Crystal & Space group & Functional & Remark & Formation energy [eV/atom] \\
\hline
rhombohedral LaAu2Sn & R-3m & DFT (PBEsol) & - & -0.72 \\
Ti3FeTe6 & R-3 & DFT (r2SCAN) & - & -0.60 \\
tetragonal Rh5Ni & P4/mmm & r2SCAN-L & doubtful: it includes the strain energy of another functional's geometry & 0.04 \\
Ti6CrSb2 & Amm2 & DFT (r2SCAN) & doubtful: it includes the strain energy of another functional's geometry & -0.31 \\
orthorhombic PbZnTe2 & Amm2 & PET-OMAD-S (machine-learned potential) & doubtful: it includes the strain energy of another functional's geometry & -0.17 \\
Cu2CdIn2Se5 & Cm & SevenNet-l3i5 (machine-learned potential) & - & -0.47 \\
trigonal Eu2ZnH6 & P-3m1 & hybrid DFT (HSE06) & doubtful: it includes the strain energy of another functional's geometry & -0.40 \\
CuSn2O3 & P4mm & r2SCAN+D3(BJ) & - & -1.10 \\
tetragonal PtNi8 & I4/mmm & DFT (PBEsol) & - & -0.02 \\
Ba3CaHf2O8 & P-3m1 & DFT (r2SCAN) & - & -3.35 \\
Fe4IrCoSi2 & P-4m2 & BLYP & doubtful: it includes the strain energy of another functional's geometry & -0.17 \\
tetragonal WAs2 (tungsten diarsenide) & I4/mcm & rev-vdW-DF2 & - & 0.19 \\
rhombohedral Zr2Au2C & R-3m & DFT (PBEsol) & - & -0.62 \\
Y5AuIn4 & P4/mmm & TPSS & doubtful: it includes the strain energy of another functional's geometry & -0.60 \\
tetragonal Hf3Fe & P4/mmm & DFT (PBEsol) & - & -0.12 \\
tetragonal In2GaAl2Sb5 & I-4m2 & PET-OMAD-S (machine-learned potential) & - & -0.09 \\